Formula	System	Functional	Remark	Adsorbate charge state from Bader charge analysis (net charge, electron gain negative) [e]	Adsorbate-induced shift of the vacuum level [eV]
SiMe3(NMe2) adsorbed on Si0.5Ge0.5(100), with OH on each dimer's Si and H on its Ge, on alternate sides of the row	coverage 0.82 per nm², intact	r²SCAN+rVV10	one random arrangement of the alloy	0.08	-0.53